Simulation summary

Q: What does RPBE give for V_{Ta}-mediated Ga_{Ta} diffusion in theta-TaN (path: the lowest for long-range travel within one plane) (remark: a rival form or path lies close; not checked against measurements)?
A: The ΔV_m (> 0 if the migration barrier rises under compression) is 4.2 Å³, the ∂E_m/∂ε_biax in the (001) plane, tensile strain positive is -101 meV/%, the (∂E_m/∂ε)_min over orientations, uniaxial stress along [100], tension positive is -57 meV/% and the largest (most positive) strain coefficient of the migration energy among orientations, under uniaxial tension along [100] is 6 meV/%.